First-principles data

Re4Os2Ir intermetallic in #11 | r²SCAN | magnetization M 0.00 μB per atom
Hg3MoO6 in R-3 | r2SCAN+U | magnetization M 0.00 μB per atom
POF3 (phosphoryl trifluoride) in #160 | HSE06+D3 | magnetization M 0.00 μB per atom
lanthanum zinc zirconium selenide (La3ZnZrSe7) in #173 | r²SCAN | magnetization M 0.00 μB per atom
L12 Ag3In | r2SCAN+rVV10 | magnetization M 0.00 μB per atom
Ta3C2 in P-3m1 | r²SCAN | magnetization M 0.00 μB per atom
AgKO12Te2V2 in #147 | r2SCAN+U | magnetization M 0.00 μB per atom
sodium tungsten oxide (Na3W2O7) in #36 | PBEsol | magnetization M 0.00 μB per atom
TbB3O6 (terbium metaborate) in #72 | r²SCAN (remark: 4f moments left out) | magnetization M 0.00 μB per atom
cesium gallium tin telluride (CsGaSnTe4) in #125 | r2SCAN+rVV10 | magnetization M 0.00 μB per atom
CuBe2CoO4 in R3m | r2SCAN+U | magnetization M 0.00 μB per atom
copper tantalum oxide (Cu3TaO4) in #65 | r²SCAN | magnetization M 0.00 μB per atom
O13P4SZr2 in #5 | r2SCAN+rVV10 | magnetization M 0.00 μB per atom
Y9CdTaMo5O32 in P2 | PBEsol | magnetization M 0.00 μB per atom
lead magnesium selenide (Pb4MgSe5) in #87 | r2SCAN+rVV10 | magnetization M 0.00 μB per atom
Cs2YBi in Cmcm | r²SCAN (remark: the magnetic order is undecided) | magnetization M 0.11 μB per atom
MgSnN2 (magnesium tin nitride) in #166 | r2SCAN+rVV10 | magnetization M 0.00 μB per atom
titanium palladium nitride (Ti3PdN) in #221 | r²SCAN | magnetization M 0.00 μB per atom
platinum titanium oxide (Pt2TiO6) in #10 | HSE06 | magnetization M 0.00 μB per atom
C2H2B3N3 in #160 | r2SCAN+rVV10 | magnetization M 0.00 μB per atom
WN2 (tungsten dinitride) in #187 | r²SCAN | magnetization M 0.00 μB per atom
HNd2O2P in #63 | r2SCAN+D4 (remark: 4f moments left out) | magnetization M 0.00 μB per atom
Be2Ga3BO8 in R3 | r²SCAN | magnetization M 0.00 μB per atom
magnesium tin antimonide (MgSn2Sb2) in #36 | r2SCAN+rVV10 | magnetization M 0.00 μB per atom
scandium zinc oxide (Sc3ZnO) in #221 | PBEsol | magnetization M 0.00 μB per atom
(NO)(PF6) (nitrosyl hexafluorophosphate) in #199 | r2SCAN+rVV10 | magnetization M 0.00 μB per atom
Li3TaO4 (trilithium tantalate) in #13 | r²SCAN | magnetization M 0.00 μB per atom
BeBr2Se2Zn2 in #115 | HSE06 | magnetization M 0.00 μB per atom
BaAl3 in Cmcm | r²SCAN | magnetization M 0.00 μB per atom
niobium ruthenium silicide (NbRuSi) in #189 | r²SCAN | magnetization M 0.00 μB per atom
Ba4PbBi5 intermetallic in #12 | r2SCAN+rVV10 | magnetization M 0.00 μB per atom
Sc2Si2O7 in P21/c | r2SCAN+rVV10 | magnetization M 0.00 μB per atom